When the Mg3SSe2(100) surface (I-4m2) (8.3 Å thick) is calculated with HSE06@PBE, the calculated band-gap energy is 3.82 eV.
We ran DFT-PBEsol on the anti-Ruddlesden–Popper Ca4As2O(100) surface (I4/mmm) (11.2 Å thick) and found that its calculated band-gap energy is 0.00 eV.